Within r2SCAN meta-GGA, SrZrP$_{2}$O$_{8}$ (P-1) is found to have a bulk modulus B$_{0}$ of 71 GPa.
Within DFT-LDA, WC-type VN (P-6m2) is found to have a bulk modulus B$_{0}$ of 386 GPa. Measurements on VN (B1, Fm-3m) find a bulk modulus of 268 GPa (film on MgO substrate).
Ti$_{3}$Sc$_{2}$Si$_{4}$ (Pnma) was studied in DFT-LDA, where its bulk modulus B$_{0}$ equals 138 GPa.
AlBeMnMo$_{2}$Nb$_{2}$Si (P4/mbm) was studied in r2SCAN meta-GGA, where its bulk modulus B$_{0}$ equals 187 GPa.
Hf$_{3}$Ge$_{2}$As$_{4}$ (Pnma) was studied in r2SCAN+rVV10, where its bulk modulus B$_{0}$ equals 124 GPa.
Within r2SCAN meta-GGA, BiNi$_{4}$CoSb$_{4}$ (Cmcm) is found to have a bulk modulus B$_{0}$ of 113 GPa.
ordered Hf$_{0.25}$Ti$_{0.75}$Sn$_{2}$O$_{4}$ (C222) was studied in r2SCAN meta-GGA, where its bulk modulus B$_{0}$ equals 71 GPa.
SnNi$_{4}$Y (F-43m) was studied in r2SCAN meta-GGA, where its bulk modulus B$_{0}$ equals 149 GPa.